Computed values

Within rev-vdW-DF2, oxygen interstitial in the subsurface region of NbSi$_{2}$(10$\bar{1}$2) (Si-terminated) (O: 1.0 at./nm², strongest-binding site ≤ 2.15 Å deep) (remark: this method missed its lab check on pure metals) is found to have an oxygen absorption energy from H$_{2}$O gas with release of H$_{2}$ gas (positive = endothermic) of 0.51 eV and a ΔE vs. O(ads) of 2.06 eV.
Within rev-vdW-DF2, subsurface interstitial F under the Si-terminated tetragonal WSi2(112) surface (1.2 F atoms/nm², most stable site 2.15 to 4.3 Å deep) (remark: this method missed its lab check on pure metals; metastable, as a structure with a displaced host atom lies lower) is found to have a ΔE$_{abs}$(F) vs. HF(g) − ½ H$_{2}$(g) (< 0 exothermic) of 4.35 eV and a ΔE vs. F(ads) of 6.17 eV.
Within BEEF-vdW on rescaled rev-vdW-DF2 geometries, H at a subsurface interstitial site of Ir(100) (H: 1.7 at./nm², strongest-binding site ≤ 2.15 Å deep) (remark: the same calculation in rev-vdW-DF2 missed its lab check on pure metals; the real surface reconstructs, unlike this one) is found to have an incorporation energy of H with μ_H = ½ E(H$_{2}$) (gas-phase molecule, negative if exothermic) of 1.22 eV.
H at a subsurface interstitial site of Nb(110) (1.6 H atoms/nm², lowest-energy site 2.15–4.3 Å below the surface) was studied in r2SCAN+rVV10 on rescaled rev-vdW-DF2 geometries (remark: the same calculation in rev-vdW-DF2 missed its lab check on pure metals), where its incorporation energy of H with μ_H = ½ E(H$_{2}$) (gas-phase molecule, negative if exothermic) equals -0.54 eV and its ΔE vs. H(ads) equals 0.50 eV.
Within BEEF-vdW on rescaled rev-vdW-DF2 geometries, subsurface C_i beneath Al/Sc-terminated Al$_{3}$Sc(111) (1.1 C atoms/nm², lowest-energy site 2.15–4.3 Å below the surface) (remark: the same calculation in rev-vdW-DF2 missed its lab check on pure metals; run without spin, though it may be magnetic) is found to have an absorption energy (μ_C = E(CH$_{4}$) − 2 E(H$_{2}$), gas-phase references, exothermic negative) of 1.88 eV and a ΔE vs. C(ads) of -0.07 eV.
Within rev-vdW-DF2, subsurface interstitial H under the Pd(100) surface (1.6 H atoms/nm², most stable site 2.15 to 4.3 Å deep) (remark: this method missed its lab check on pure metals) is found to have an incorporation energy of H with μ_H = ½ E(H$_{2}$) (gas-phase molecule, negative if exothermic) of -0.03 eV and a ΔE vs. H(ads) of 0.44 eV.
subsurface interstitial O under the Al-terminated γ-TiAl(110) surface (indices of the four-atom cell, 1.5 O atoms/nm², most stable site up to 2.15 Å deep) was studied in BEEF-vdW on rescaled rev-vdW-DF2 geometries (remark: the same calculation in rev-vdW-DF2 missed its lab check on pure metals), where its oxygen absorption energy from H$_{2}$O gas with release of H$_{2}$ gas (positive = endothermic) equals -1.09 eV and its ΔE vs. O(ads) equals 0.76 eV.
N at a subsurface interstitial site of Ta(110) (1.6 N atoms/nm², lowest-energy site 2.15–4.3 Å below the surface) was studied in rev-vdW-DF2 (remark: this method missed its lab check on pure metals), where its nitrogen absorption energy (gas reference: NH$_{3}$ minus 3/2 H$_{2}$, negative for exothermic uptake) equals -1.88 eV and its ΔE vs. N(ads) equals 0.23 eV.